{"compound": "Ni9Sn2Sb", "space_group": "P4/mmm", "method": "DFT-r2SCAN", "n(Sb 5s) per atom summed over filled states": 1.6, "centre of gravity of the occupied Sb 5s states with respect to the Fermi energy [eV]": -11.06, "n(Sb 5p) per atom summed over filled states": 3.5, "centre of gravity of the occupied Sb 5p states with respect to the Fermi energy [eV]": -5.53}
{"compound": "Ti2MnCu", "space_group": "P4/mmm", "method": "DFT-r2SCAN", "reflectance (λ = 450 nm) [%]": 46, "reflectance (λ = 550 nm) [%]": 47, "reflectance (λ = 633 nm) [%]": 53, "reflectance (λ = 650 nm) [%]": 55}
{"compound": "Sr2TiO(AsO4)2", "space_group": "Cc", "method": "DFT-r2SCAN", "bulk modulus K [GPa]": 95}
{"compound": "Ti2NiAs2", "space_group": "P63/mmc", "method": "DFT-r2SCAN", "enthalpy of formation [eV atom⁻¹]": -0.85}
{"compound": "K2NaAsCl6", "space_group": "R-3", "method": "r2SCAN+rVV10 shifted to the HSE06 gap", "refractive index extrapolated to infinite wavelength": 1.87, "high-frequency dielectric constant": 3.50, "real refractive index (589 nm)": 1.94, "birefringence in the long-wavelength limit": 0.006, "Δn(589 nm)": 0.003, "reciprocal dispersive power": 18}
{"compound": "ZrNi2Pt", "space_group": "P4/mmm", "method": "DFT-r2SCAN", "average Bader volume per Zr atom [Å³]": 11.8, "average Bader volume per Ni atom [Å³]": 12.5, "average Bader volume per Pt atom [Å³]": 19.4}
{"compound": "CaYb(CN2)I2", "space_group": "Cm", "method": "r2SCAN+rVV10", "zz component of the Ca electric-field-gradient tensor in its principal axis system [×10²¹ V/m²]": -1.46, "Ca-site field-gradient asymmetry parameter": 0.93, "magnitude of the Ca quadrupole coupling constant [MHz]": 1.44, "Ca NQR frequency ν_NQR (highest line) [MHz]": 0.280, "zz component of the Yb electric-field-gradient tensor in its principal axis system [×10²¹ V/m²]": 8.84, "Yb-site field-gradient asymmetry parameter": 0.87}
{"compound": "BaRhPdBi2", "space_group": "P21/m", "method": "r2SCAN+rVV10", "absorptive part of the interband relative permittivity at 3 eV": 7.2, "absorptive part of the interband relative permittivity at 5 eV": 7.5}
{"compound": "Nb3TeICl6", "space_group": "P3m1", "method": "r2SCAN+rVV10", "me* (∥ ab) [m_0]": 7.8, "electron effective mass along the c axis [m_0]": 1.4}
{"compound": "MgIr2Sn", "space_group": "Fm-3m", "method": "DFT-r2SCAN", "⟨q_Bader⟩(Mg) [e]": 1.64, "⟨q_Bader⟩(Ir) [e]": -1.29, "⟨q_Bader⟩(Sn) [e]": 0.95}
{"compound": "BaMgGaGe2", "space_group": "I-4m2", "method": "DFT-r2SCAN", "mean imaginary part of the interband dielectric function from 800 to 2500 nm": 17}
{"compound": "ZrTcSb", "space_group": "I4/mmm", "method": "DFT-r2SCAN", "absorptive part of the interband relative permittivity at 0.5 eV": 39, "absorptive part of the interband relative permittivity at 0.75 eV": 26, "absorptive part of the interband relative permittivity at 1 eV": 17, "absorptive part of the interband relative permittivity at 1.25 eV": 12, "absorptive part of the interband relative permittivity at 1.5 eV": 11, "absorptive part of the interband relative permittivity at 2 eV": 18}
{"compound": "V4AuC3", "space_group": "P63/mmc", "method": "DFT-r2SCAN", "mean atomic volume [Å³ per atom]": 10.6}
{"compound": "Al2AmTe4", "space_group": "P4/nbm", "method": "r2SCAN+rVV10", "μ_Am [Bohr magnetons]": 6.78}
{"compound": "C15H15N5O3Zn", "space_group": "P-1", "method": "r2SCAN+rVV10", "average Bader volume per Zn atom [Å³]": 10.5, "average Bader volume per C atom [Å³]": 10.0, "average Bader volume per O atom [Å³]": 16.9, "average Bader volume per N atom [Å³]": 14.4, "average Bader volume per H atom [Å³]": 5.8}
{"compound": "FrGaSe2", "space_group": "C2/c", "method": "r2SCAN+rVV10", "calculated electronic band gap [eV]": 2.88}